Computed values

| crystal | space group | case | method | remark | result | measured |
|---|---|---|---|---|---|---|
| CdSnO2 | P4/nmm | on the lattice of ZnSnO2 | DFT (PBE) | - | density of states within about 0.2 eV of the Fermi energy 0.185 states/eV per atom | - |
| ScAlN2 | R-3m | - | DFT (PBE) | without LO-TO splitting | top zone-centre optical mode 668 cm⁻¹ | - |
| TaMoSe3S | P3m1 | - | PBE+D3(BJ) | - | ρ 7.601 g/cm^3; mean NN distance 2.520 Å; a-axis lattice constant 3.319 Å; lattice constant c 12.50 Å; avg. NN distance at the Ta site (6 neighbors) 2.573 Å | - |
| Li2AgSn | F-43m | - | DFT (PBE) | - | lowest optical phonon frequency at Γ (imaginary shown as negative) 118.4 cm⁻¹ | - |
| Bi2AlFeO6 | R3 | - | WC | not the ground state | electron effective mass 3.47 m₀ | - |
| Ta3WS8 | Cmmm | - | PET-OMAD-S (machine-learned potential) | - | mean atomic volume 19.1 Å^3/atom | - |
| BaLaCrO4 | Cmcm | - | r2SCAN meta-GGA | - | net magnetic moment μ 0.00 Bohr magnetons per atom | - |
| Ti3Al | I4/mmm | - | revTPSS | - | calculated E_g 0.00 eV | Ti3Al (P63/mmc): band gap = 0 eV (metallic, no gap) |
| B-Ta2O5 | - | - | DFT (PBEsol) | - | electron effective mass 1.75 m₀ | - |
| ZrTe2 | P-3m1 | on the lattice of IrTe2 | optB88-vdW | - | density of states within about 0.2 eV of the Fermi energy 0.404 states/eV per atom; average Fermi velocity 4.625 10⁵ m/s | - |
| Ge2Si5C5 | Cm | at 16 GPa | DFT (PBE) | doubtful: the cell isn't fully relaxed | density of states within about 0.4 eV of the Fermi energy 0.276 states/eV per atom | - |
| SrPbTi2O6 | Imm2 | - | DFT (PBEsol) | - | formation energy -2.85 eV/atom | - |